{"formula": "the aqueous cleavage of the Si-O bond of SiF3-OSi(CH3)3 (a cluster model of a silylated oxide or low-k film) by acid hydrolysis with H3O⁺", "case": "3 further explicit waters, etchant at 1 mol/L, associative path", "xc": "PBE0-D3(BJ)/SMD//B3LYP-D4", "remark": "this method missed its lab check; a structure keeps a stray imaginary mode", "free energy of adduct intermediate IM3 with respect to the isolated reactants at 25 °C [kJ mol⁻¹]": 54.3}
{"formula": "amorphous In-Ga-Zn oxide (In:Ga:Zn = 3:1:2)", "case": "In atom (neighbours O at 2.06, 2.08, 2.08, 2.19 and 2.52 Å; nearest metal In at 3.01 Å; 2.3 Å from the defect) at an O vacancy (charge +2; the missing O was bonded to 1 In and 3 Zn; nearest metals Zn at 2.2 Å, In at 2.3 Å, Zn at 2.5 Å, Zn at 2.5 Å and Zn at 3.4 Å)", "xc": "HSE06 on r2SCAN geometries", "remark": "such values missed their lab check, which had only other elements; a learned potential made the glass", "QCC C_Q for In-115 [MHz]": 384, "asymmetry parameter η of the electric field gradient tensor": 0.71}
{"formula": "one Fe atom on free-standing monolayer h-BN with a divacancy", "case": "where it lands", "xc": "r2SCAN+rVV10", "QTAIM charge of Fe [e]": 1.02, "local magnetic moment on the Fe atom from Hirshfeld partitioning [μ_B]": 3.47, "net spin moment [μ_B]": 4, "nearest-neighbor Fe–N distance [angstrom]": 1.89, "nearest-neighbor Fe–B distance [angstrom]": 2.13}
{"formula": "low-density a-InGaZnO4 (ρ = 5.53 g/cm³)", "case": "Ga atom (bonded to 4 O; 3.60 Å from the defect) at interstitial H (charge +1; as a hydroxyl; nearest metals In at 2.6 Å, In at 2.6 Å, In at 2.7 Å, Ga at 2.8 Å and Ga at 2.8 Å)", "xc": "HSE06 on r2SCAN geometries", "remark": "such values missed their lab check; a learned potential made the glass; includes a lasting rearrangement of the glass", "gallium-71 quadrupolar coupling C_Q [MHz]": -26.3}
{"formula": "Ta single atom on pristine 1H-phase MoSe2 monolayer, free-standing", "xc": "RPBE on r2SCAN+rVV10 geometries", "remark": "not checked against measurements; the top is a crossing of two electronic states; a trap on the path costs more to leave; the highest hop lies on one face, not in the crossing", "out-of-plane migration barrier through the layer from the landing site [eV]": 0.36}
{"formula": "pristine Co(0001)", "case": "reaction C4H9S* → C4H9* + S* at a full inhibitor layer of butanethiol (bound by BuSH → C4H9S* + ½ H2; 6.1 per nm²), simulation cell cross-section 1.47 nm²", "xc": "optB88-vdW//r2SCAN+rVV10", "remark": "r2SCAN+rVV10 missed its lab check on layers' densities and losses; other bonds change too", "activation energy (E_act) [eV]": 0.90}
{"formula": "Al2O3 on Al0.25Ga0.75N(0001)", "case": "O atom (bonded to 3 Al at 1.71 to 1.87 Å; 2.7 Å from the defect's centre; 5.2 Å into the amorphous Al2O3 from the interface at the Ga face (0001) of Al0.25Ga0.75N) at an O vacancy (charge +1; spin moment 1 μB; 3.2 Å into the amorphous Al2O3 from the interface at the N face (000-1) of Al0.25Ga0.75N) in a stack", "xc": "r2SCAN ΔSCF on HSE06 geometries", "remark": "atoms' shifts narrowly missed their lab check; one small model of the interface; the glass has partly ordered; the mean of any spin-split line", "O 1s core-electron binding energy shift (ΔCEBE), zeroed at the interior average of the amorphous Al2O3 film without the defect [eV]": 0.86}
{"formula": "the gas-phase ion-pair formation e⁻ + SiCl(OMe) → Si(OMe)⁺ + Cl⁻ + e⁻", "xc": "PBE0-D3(BJ)//ωB97X-D3(BJ)", "remark": "not checked against measurements", "0 K thermochemical limit for the reaction [eV]": 7.43}
{"formula": "bond-breaking step that turns adsorbed CH2CHCHC into adsorbed CHCHCHC plus hydrogen adatom on Al/Ir-terminated IrAl(110)", "xc": "RPBE//rev-vdW-DF2", "activation energy from the adsorbed reactant [eV]": 0.72}
{"formula": "hydroxyl-covered monoclinic HfO2(-111) with OH densities of 2.3 nm⁻² (terminal) and 2.3 nm⁻² (bridging)", "case": "surface Hf atom (bonded to 6 O, and to Cl of the adsorbate; 1.6 Å below the adsorbate-free surface's top heavy atom) beside intact adsorbed MoO2Cl2, surface concentration Γ = 0.76 nm⁻²", "xc": "r2SCAN+rVV10", "d_min(Hf–O) [angstrom]": 2.00, "distance from Hf to its farthest bonded O neighbor [angstrom]": 2.27, "substrate–adsorbate bond distance d(Hf–Cl) [angstrom]": 2.63}
{"formula": "reaction Ti(CH3CH(CH3)O)4(NH)* → Ti(CH3CH(CH3)O)4* + NH* on N/Ti-terminated TiN(100)", "xc": "rev-vdW-DF2", "remark": "this method puts whole depositions too far uphill", "reaction energy with each species adsorbed separately [eV]": 0.63}
{"formula": "NH3* + I* → NH2* + HI* step on the (111) surface of NiSi with mixed Ni/Si termination", "xc": "harmonic transition-state theory on r2SCAN+rVV10//rev-vdW-DF2", "remark": "the same calculation in rev-vdW-DF2 missed its lab check on barriers", "lg(k_f/s⁻¹) at 200 °C, site-normalised, unit coverages": -2.2, "lg(k_f/s⁻¹) at 300 °C, site-normalised, unit coverages": 0.7, "lg(k_f/s⁻¹) at 400 °C, site-normalised, unit coverages": 2.7, "log10 of the site-normalized backward rate constant in s⁻¹ at unit coverages, 300 °C": 12.0}
{"formula": "β-Si3N4", "case": "interstitial Ti atom, charge +1, spin 3/2, about S6 symmetry, nucleus: Ti with 6 N at 2.43 Å, part of the defect and with the most spin", "xc": "DD-PBE0 on HSE06 geometries", "remark": "transition-metal guests' couplings missed their lab check; the orbital term is left out, and may be large", "titanium-47 axial hyperfine parameter b, defined by A∥ = a + 2b [MHz]": -1.35}
{"formula": "reaction Mo(Cp)* → Mo* + (Cp)* on Mo(110) precovered with 10.7 O per nm²", "case": "cell cross-section 1.12 nm^2", "xc": "harmonic transition-state theory on r2SCAN+rVV10//rev-vdW-DF2", "remark": "the same calculation in rev-vdW-DF2 missed its lab check on clean surfaces' barriers; the layer has a lower arrangement that the search missed; the saddle has no imaginary mode on a rigid slab; the layer rearranges into a higher form than its reference, and a lower one may exist; DFT didn't follow the whole path", "log10 k_f(200 °C) in s⁻¹": -17.5, "log10 k_f(300 °C) in s⁻¹": -12.4, "log10 k_f(400 °C) in s⁻¹": -8.8}
{"formula": "gaseous Si(OMe)3(OCH2CF3)", "case": "name: trimethoxy(2,2,2-trifluoroethoxy)silane", "xc": "ωB97M-V//ωB97X-D3(BJ)", "remark": "not checked against measurements", "vertical ionization energy [eV]": 10.69, "adiabatic IE [eV]": 9.75}
{"formula": "Al(C2H5)I2* → AlI2* + C2H5* on Al-terminated Al3Ta(110)", "xc": "harmonic transition-state theory on RPBE//rev-vdW-DF2", "log10 k_f(200 °C) in s⁻¹": 5.1, "log10 k_f(300 °C) in s⁻¹": 6.4, "log10 k_f(400 °C) in s⁻¹": 7.4, "log10 of the site-normalized backward rate constant in s⁻¹ at unit coverages, 300 °C": 8.0, "log10 of the reactive sticking coefficient at 300 °C": -2.6}
{"formula": "a 7-layer stack of MoSe2 in AbA BcB CaC AbA BcB CaC AbA stacking", "case": "sites lettered from the bottom, anions in capitals", "xc": "LDA", "remark": "not checked against measurements", "calculated energy band gap [eV]": 0.61}
{"formula": "oxygen vacancy near the a-Al2O3/a-SiO2 interface", "case": "distance to interface 2 = 5.4 Å, in a-Al2O3, Al coordination number 2", "xc": "HSE06", "remark": "one site in one model", "spin-only total magnetic moment of the supercell, charge state 0 [μ_B]": 0.00, "d(Al–Al), shortest across the vacancy in the 0 charge state [angstrom]": 2.45}
{"formula": "gas-phase dissociation ZrCpBr2⁻ → ZrBr2⁻ + Cp", "xc": "ωB97M-V//ωB97X-D3(BJ)", "remark": "not checked against measurements; a ground state's spin is unsure", "dissociation energy (T = 0 K) [eV]": 4.29}
{"formula": "ferroelectric t-KNbO3(001) (P4mm) between (001)-oriented silver plates with no voltage across them", "case": "17 cation planes thick, ending in KO, fcc Ag strained to fit the film, abrupt single-domain model", "xc": "RPBE on r2SCAN+rVV10 geometries", "remark": "the same calculation in HSE06 missed its lab check; sensitive to the k-mesh; carriers spilled into the film in r2SCAN+rVV10, so barriers and fields reflect a pinned band edge, not the interface", "n-type Schottky barrier with polarisation pointing away from the interface [eV]": 1.70, "Φ_n (P pointing toward the interface) [eV]": 1.00, "Φ_p (P pointing away from the interface) [eV]": -0.06, "φ_Bp at the interface where P points from the film into the electrode [eV]": 0.63}
{"formula": "amorphous In-Ga-Zn oxide (In:Ga:Zn = 4:2:3)", "case": "Ga atom (bonded to 4 O; 3.03 Å from the defect) at an O vacancy holding one H (charge +1; as H on metal; the missing O was bonded to 1 In, 1 Ga and 2 Zn; nearest metals Zn at 1.9 Å, Zn at 2.0 Å, Ga at 2.9 Å, Ga at 3.0 Å and In at 3.7 Å)", "xc": "LAK on r2SCAN geometries", "remark": "such values missed their lab check; a learned potential made the glass; includes a lasting rearrangement of the glass", "gallium-71 quadrupolar coupling C_Q [MHz]": 16.5}
{"formula": "OH-terminated α-cristobalite SiO2(101) with 4.9 single Si-OH groups per nm²", "case": "band of the symmetric C-H stretch of CH3 bonded to O (3 modes per cell) at the reacting site after the step O-H* + Hf(OMe)4 → O-Hf(OMe)3* + MeOH, supercell cross-section 1.6 nm²", "xc": "PBEsol", "remark": "not checked against measurements; the product may have lower forms", "infrared band strength per cell for out-of-plane polarisation [km/mol]": 120}
{"formula": "an isolated pair of neutral P and Ti atoms", "case": "lowest electronic state found, spin-unrestricted", "xc": "scalar-relativistic MP2", "remark": "less sure, as one determinant describes the pair poorly; unlike r2SCAN's", "net number of unpaired electrons at 2 Å": 3}
{"formula": "indium gallium oxide (amorphous, 1 In per 5 Ga)", "case": "O atom (bonded to 1 In and 2 Ga; 3.10 Å from the defect) at interstitial H (charge -1; as a hydroxyl; nearest metals Ga at 2.3 Å, Ga at 2.4 Å, In at 2.6 Å, Ga at 2.8 Å and Ga at 3.0 Å)", "xc": "HSE06 on r2SCAN geometries", "remark": "such values missed their lab check; a learned potential made the glass; metals trap two of the electrons, and in HSE06 such forms are almost never as stable as charge +1", "C_Q(¹⁷O) [MHz]": 4.85}